Calculated properties

SnZrHf₂Se₈ [No. 10] | rVV10 | average DOS within approximately ±0.4 eV of the Fermi level: 0.228 states/eV per atom